Computed values

crystal, space group, case, method, remark, magnetic moment [μ_B/atom], experiment
trigonal NbRe₃S₆Se₂, "P3m1, No. 156", -, DFT (LDA), doubtful, 0.00, -
rhombohedral TiBiFe₂O₆, "R3, No. 146", "-2.25% uniaxial deformation along [11-20], cell otherwise fixed", DFT-PBE, "doubtful: the cells may differ in a second way, such as a distortion that only some of them made, so their differences needn't come from the stated change", 0.03, -
tetragonal Sr₂Cu₃O₄Br₂, "I4/mmm, No. 139", uniaxial strain ε = +1% along [001], vdW-DF, -, 0.00, -
orthorhombic Y₂NiB₁₀, "Pbam, No. 55", -, DFT-PBE, -, 0.00, -
tetragonal CaMnFeP₂, "I-4m2, No. 119", -, DFT-PBEsol, doubtful, 0.10, -
hexagonal HfCo₆Ge₆, "P6/mmm, No. 191", -, DFT-PBE, -, 0.00, -
orthorhombic NbMoO₅, "Amm2, No. 38", -, DFT-PBE, -, 0.09, -
cubic TiPtAl₂, "Fm-3m, No. 225", uniaxial strain ε = +1% along [110], LAK, -, 0.56, -
tetragonal V₂RuFe, "P4/mmm, No. 123", ε_biax = -1.6% in the (100) plane, RPBE, -, 0.32, -
La3Co5HfO14, P1, -, PBE+U, -, 0.17, -
tetragonal EuIn₂SiGe, "I4mm, No. 107", -, DFT (r2SCAN), -, 1.40, -
monoclinic H₂MnO₂, "C2/m, No. 12", -, LDA+U, -, 0.00, -
orthorhombic Fe₅Ni₃, "Cmmm, No. 65", "(100) in-plane biaxial strain of +2.4%, no out-of-plane cell relaxation", DFT (LDA), doubtful, 1.10, "unstrained Fe0.625Ni0.375 (alloy): saturation moment per atom = 1.914 μB (2 K, mean moment, mainly fcc)"
cubic Mn₂Ta₂O₇, "Fd-3m, No. 227", -, hybrid DFT (HSE06), not the ground state, 0.91, -
cubic SrRu₂SnO₆, "Fm-3m, No. 225", -, TPSS, -, 0.37, -
rhombohedral CoZnO₂, "R-3m, No. 166", starting from the C2/m structure, DFT-PBE, -, 0.75, -
tetragonal CrTi₃HfN₅, "I4mm, No. 107", -, DFT (r2SCAN), -, 0.25, -
WCo2, I4/mmm, -, DFT-PBEsol, doubtful, 0.07, -
Ba2LaRuO6, P-1, +2% uniaxial strain along [100], HSE06@PBE, -, 0.30, -
FePdB2, I-4m2, -, SCAN, -, 0.33, -
monoclinic Li₂FeO₃, "C2/m, No. 12", ε_biax = -2% in the (001) plane, DFT-PBEsol, -, 0.33, -
FePtPdNi, R3m, -2% biaxial strain in the (10-10) plane, vdW-DF-cx, -, 0.97, -
tetragonal In₂MnSnTe₄, "I-42m, No. 121", ε_biax = -0.8% in the (001) plane, DFT (LDA), -, 0.00, -
orthorhombic KBiRu₂O₆, "Imm2, No. 44", -, vdW-DF-C09, -, 0.30, -